Crystal	Symmetry	System	Method	Remark	Result
CuAu-type BiNa	-	r2SCAN-relaxed structure	DFT-HSE06	without dispersion, so weakly bound layers or chains may lie too far apart; the lattice has imaginary phonons at 295 K in one or more functionals	average Fermi velocity 15.4 ×10⁵ m/s
α-Al2O3(0001), hydroxylated, 15.3 bridging OH groups/nm²	-	reaction (O)2AlEt* + H2O → (O)2Al(OH)* + C2H6 (co-reactant's ligand exchange; following O-H* + AlEt3 → O-AlEt2* + C2H6 and then O-H* + O-AlEt2* → (O)2AlEt* + C2H6; the grafted Al is bonded to one Al, two O and one OH of the surface), surface supercell of 1.37 nm²	HSE06-D3(BJ)//r2SCAN+rVV10	not checked against measurements	E_ads before reaction (negative = bound) -0.66 eV; energy of the separated products relative to the separated reactants -0.92 eV; reaction energy ΔE, separated reactants → separated products, at the most favorable site found -1.35 eV; energy of the adsorbed products relative to the separated reactants, before desorption -1.24 eV; desorption energy of the gas-phase product 0.31 eV
amorphous Ta2O5 surface with an OH density of 4.7 nm⁻²	-	bis(dimethylamino)dimethylsilane adsorbed, supercell area of 1.27 nm²	optB88-vdW//r2SCAN+rVV10	not checked against measurements; one patch of a glass that a learned potential made; the slab has a lower form	non-dissociative adsorption energy (negative if bound) -1.51 eV
an interstitial O2 molecule in amorphous In-Ga oxide (In:Ga = 1:2)	-	at a site beside a void where it rests at charge 0 as a triplet O2 molecule, with O bonded to no metal, and O bonded to no metal	DFT-r2SCAN	a learned potential made the glass; not checked against measurements, and a related check on crystals missed; one site in one model	Ec − ε(0/-) 0.97 eV
gaseous NHSiMe3	-	name: trimethylsilylaminyl radical	CCSD(T)//ωB97X-D3(BJ)	-	EA_ad 1.89 eV
Y4PtGa12	Im-3m	r2SCAN structure	HSE06 + Boltzmann transport with a constant mean free path	the same calculation in r2SCAN missed its lab check	apparent carrier concentration from the magnitude of the mean Hall coefficient at 295 K 2.17 ×10²² cm⁻³; carrier Hall mobility normalised to a mean free path of 1 nm at 295 K 1.04 cm²/Vs
fourth transition state in the aqueous cleavage of the Si-N bond of SiF3-N(SiH3)2 (a cluster model of silicon nitride) by two HF	-	3 further explicit waters, etchant at 1 mol/L, its parts already together, associative path; at this point: Si-N breaks and 2 H transfers	B3LYP-D4/C-PCM	-	Si(central)–N(leaving) bond length 2.942 Å; abs(ν_imag) 54 cm⁻¹
a-InGaZnO (In:Ga:Zn = 2:2:1)	-	O atom (neighbours Zn at 1.89 Å (which has 4 O), In at 2.05 Å (6 O), In at 2.12 Å (6 O)), non-defective cell, melt-quench realization 3, spectrum broadened by 1 eV, photon energies calibrated using the experimental ZnO peak	LAK with a full core hole on r2SCAN geometries	not checked against measurements; a learned potential made the glass	O K-edge absorption intensity at the top of peak 1 of 3 (as a cross section) 1.10 Mb; absolute height of the 2nd of 3 peaks in the oxygen K-edge absorption spectrum 0.67 Mb; O K-edge XANES intensity at the top of peak 3 of 3 (as a cross section) 0.49 Mb
alpha-quartz silicon(IV) oxide	-	osmium dopant on a silicon site (Os(Si)), net magnetization 3 μB (q = -1), 2 μB (q = -2), metastable geometry for q = -2	HISS	such values missed their lab check	E_opt (vertical), electron photoionization to the conduction band from charge -2 1.91 eV; vertical emission energy for radiative hole capture at charge state -2 7.06 eV
hydroxylated monoclinic HfO2(-111), with 2.3 terminal OH and 2.3 bridging OH per nm²	-	band of the symmetric C-H stretch of CH3 bonded to C (one mode per cell) at the reacting site after the step OH* + EtSH → SEt* + H2O, 1.3 nm² cell	r2SCAN+rVV10	such values missed their lab check in r2SCAN+rVV10; the product may have lower forms	ω_harm 3008 cm⁻¹; band position with Morse anharmonic correction 2879 cm⁻¹; harmonic wavenumber with deuterium substituted for hydrogen 2160 cm⁻¹
titanium(III) nitride (TiN)	Fm-3m, no. 225	S bound to the Ti vacancy, S at a site neighboring 2 N	PBEsol on rescaled r2SCAN geometries	not checked against measurements; the small cell strains the interstitial, raising its energy	Eb of interstitial S to the vacancy (no ZPE, Eb > 0 for attraction) 2.58 eV; trapping energy of interstitial sulfur at the vacancy (positive if trapping is favourable, including r2SCAN zero-point energy) 2.59 eV
Ru(CH3NC(CH3)NCH2)(Me-amd) adsorbed on Al-terminated RuAl(100)	-	Me-amd: N,N'-dimethylacetamidinate	r2SCAN+rVV10//rev-vdW-DF2	the same calculation in rev-vdW-DF2 missed its lab check	formation energy taking Ru(s), CH4(g), NH3(g) and H2(g) as the reference states 7.97 eV